{"compound": "chromium cobalt silicide CrCoSi", "space_group": "No. 62", "method": "r2SCAN", "cutoff MFP giving half of the total lattice thermal conductivity at 300 K by the BTE with the r2SCAN meta-GGA [nm]": 93.0, "r2SCAN BTE 4ph share of heat-carrying phonon scattering at T = 300 K [%]": 2.0, "lattice thermal conductivity enhancement on isotopic purification at 300 K (r2SCAN) [%]": 1.02}
{"compound": "magnesium beryllium arsenide MgBe₂As₂", "space_group": "No. 164", "method": "r2SCANh", "formation energy per atom [eV per atom]": -0.46}
{"compound": "beta-GaNaO₂", "method": "r2SCAN", "mass density [g/cc]": 3.95, "energy above the lowest-energy combination of other phases [meV atom⁻¹]": -118, "E_coh per atom [eV per atom]": 4.46, "measured": "density 3.91 g/cm³ (β-NaFeO2 type)"}
{"compound": "1T-HfTe2", "space_group": "P-3m1", "method": "r2SCAN+rVV10", "mean absorption cross section per unit volume of a small sphere in water at wavelengths from 400 to 700 nm [μm² per μm³]": 19.4}
{"compound": "Sc3AlO6", "space_group": "R-3", "method": "HSE06", "highest Γ-point phonon frequency without LO–TO splitting (HSE06) [cm-1]": 713, "maximum IR mode intensity calculated with HSE06 [km/mol per formula unit]": 2169, "HSE06 total integrated infrared absorption intensity per unit volume [km/mol per Å³]": 87.76, "HSE06 IR intensity ratio I_max/ΣI [%]": 23, "frequency ω of the mode with the highest IR intensity at the HSE06 level [cm-1]": 402}
{"compound": "Ru-Ga compound RuGa₂", "space_group": "No. 70", "method": "r2SCAN", "elastic shear modulus [GPa]": 100, "Young's modulus E [GPa]": 254}
{"compound": "cadmium bromide CdBr", "space_group": "No. 12", "method": "HSE06", "formation energy per atom [eV per atom]": -0.73}
{"compound": "YAuSb", "space_group": "P63/mmc", "method": "r2SCAN", "formation energy per atom [eV per atom]": -0.99}
{"compound": "titanium tin oxide Ti₂SnO₆", "space_group": "No. 162", "system": "gap: G0W0, wavelength: 800, thickness: 500", "method": "r2SCAN+rVV10", "computed Kane energy parameter of the lowest vertical band-to-band transition [eV]": 0.03}
{"compound": "In2AlP3", "space_group": "Imm2", "method": "HSE06", "volume [Å³ per atom]": 23.8}
{"compound": "lithium nickel titanium oxide Li₄Ni₃Ti₅O₁₆", "space_group": "No. 8", "method": "r2SCAN+U", "formation energy per atom [eV per atom]": -2.53}
{"compound": "strontium dysprosium oxide SrDy₂O₄", "space_group": "No. 62", "method": "PBE0", "static εr": 19.8}